DFT results

At the HSE06 on r²SCAN geometries level, an extra In atom in amorphous SiOCN with 11% H (mean over cells' lowest sites) (remark: not checked against measurements; the glass is a bond-switching model) shows a trap level Et − Ev (+/0) of 3.75 eV.

According to DD-RSH-CAM, Fe(Sc) in ordered Sc0.125Al0.875N [Cm] (ordered phase of the alloy) (remark: less sure for a partly filled d or f shell; this method missed its lab check) has a trap level Et − Ev (+/0) of 0.79 eV, a trap depth Ec − Et (+/0) of 5.22 eV, a trap level Et − Ev (0/−) of 4.39 eV and a trap depth Ec − Et (0/−) of 1.62 eV.

At the HSE06 level, B on Zr's site in ZrO2 [P42/nmc] (remark: the host's gap may be too narrow; not checked against measurements) shows a trap level Et − Ev (3+/−) of 1.73 eV and a trap depth Ec − Et (3+/−) of 4.01 eV.

At the HSE06 level, Pd on Pt's site beside a vacancy of Se in free-standing monolayer 1T-PtSe2 (remark: such values missed their lab check) shows a trap level Et − Ev (+/0) of 0.31 eV, a trap depth Ec − Et (+/0) of 1.67 eV, a Fermi-level position of the +1/0 charge-state transition, with the vacuum level as zero of -5.82 eV, a trap level Et − Ev (0/−) of 1.39 eV, a trap depth Ec − Et (0/−) of 0.59 eV and a Fermi-level position of the 0/-1 charge-state transition, with the vacuum level as zero of -4.75 eV.

At the r²SCAN+rVV10 with spin–orbit coupling level, an adatom of Cl on free-standing monolayer 1T-SnSe2 (remark: such values missed their lab check) shows a trap level Et − Ev (+/−) of 0.76 eV, a trap depth Ec − Et (+/−) of 0.32 eV and a Fermi-level position of the +1/-1 charge-state transition, with the vacuum level as zero of -5.54 eV.

At the G0W0 from r²SCAN + r²SCAN relaxation energies level, Ni(Hf) in baddeleyite-type HfO2 (remark: less sure for a partly filled d or f shell; a charge may not be stable; an unsure finite-size correction; the host's gap may be too narrow; not converged with the cell's size; not checked against measurements) shows a trap level Et − Ev (3−/4−) of 6.08 eV.

According to HSE06, interstitial N in beta-Si3N4 [P63/m] (net spin 1 μB at charge -2 and 0 μB at charge -3, in a metastable form at charge -2) (remark: one charge is never the lowest (negative U); an unsure charge correction) has a trap level Et − Ev (2−/3−) of 2.04 eV and a trap depth Ec − Et (2−/3−) of 3.73 eV.

According to HISS, the H(i)-Ge(Ga) associate in wurtzite GaN [P63mc] (total magnetization (μB): 1 for q = +1, 0 for q = 0, metastable minimum for q = 0) (remark: one charge is never the lowest (negative U); the pair isn't bound at some charges; this method missed its lab check) has a trap level Et − Ev (+/0) of 2.93 eV and a trap depth Ec − Et (+/0) of 1.12 eV.

At the r2SCAN level, Al(i) in diamond cubic Si (spin-polarized, total moment 1 μB at charge state +2 and 0 μB at charge state +1) (remark: one charge would lose its carrier to a band; this method missed its lab check) shows a trap level Et − Ev (2+/+) of -0.03 eV and a trap depth Ec − Et (2+/+) of 0.80 eV. Experiment gives Si (Fd-3m) a defect level above the valence band of 0.17 eV (for Al, interstitial Al, double donor, second donor level (+/++)).

At the DD-RSH-CAM level, P(O) in monoclinic Ga2O3 (at the 4i position with 3 Ga nearest neighbours at 1.87 Å on average) (remark: an unsure finite-size correction; the host's gap may be too wide; this method missed its lab check) shows a trap level Et − Ev (5+/+) of 3.13 eV and a trap depth Ec − Et (5+/+) of 2.62 eV.

At the r²SCAN+rVV10 level, C on P's site in free-standing monolayer phosphorene (remark: depends on the cell's size; such values missed their lab check) shows a trap level Et − Ev (+/0) of -0.24 eV, a trap depth Ec − Et (+/0) of 1.27 eV and a Fermi-level position of the +1/0 charge-state transition, with the vacuum level as zero of -5.44 eV.

According to dielectric-dependent range-separated hybrid r²SCAN, Ta_W–H_ad complex in free-standing monolayer 2H-WS2 (remark: the same atoms are lower as another defect; such values missed their lab check) has a trap level Et − Ev (0/−) of 2.58 eV, a trap depth Ec − Et (0/−) of 0.34 eV and a Fermi-level position of the 0/-1 charge-state transition, with the vacuum level as zero of -3.85 eV.